First-principles data

We ran r2SCAN+rVV10 on GaAlS₃ (P2₁/m, #11) and found that its principal component of the electric field gradient at the gallium site is 10.7 ×10²¹ V/m², its EFG asymmetry (Ga) is 0.71, its magnitude of e²qQ/h at the Ga site is 44.2 MHz, its highest Ga NQR frequency is 23.9 MHz, its principal component of the electric field gradient at the aluminum site is 2.46 ×10²¹ V/m² and its EFG asymmetry (Al) is 0.21.
We ran DFT-r2SCAN on KZnInF₆ (P3̄1c, #163) and found that its cell volume per atom is 16.4 Å³ per atom.
We ran DFT-r2SCAN on PdSbAs₂ (C2/m, #12) and found that its C_abs/V of a small sphere in water (400–700 nm) is 12 μm²/μm³ and its C_abs/V of a small sphere in water (700–1350 nm) is 5.1 μm²/μm³.
We ran DFT-r2SCAN on Zr4Cu2S (C2/m) and found that its shortest Cu–Cu bond length is 2.45 Å and its Zr–S nearest-neighbor distance is 2.49 Å.